First-principles data

1. LiInW2O8 (#15): HISS+SOC calculated largest spacing between adjacent energy levels near the Fermi level 5.375 eV, calculated gap between the highest occupied and lowest unoccupied levels 5.375 eV
2. Nb3N2 (R-3c), neutral N vacancy, 40-atom cell: optB88-vdW electronic DOS in a window of about ±0.4 eV centered on the Fermi energy 0.460 states/eV per atom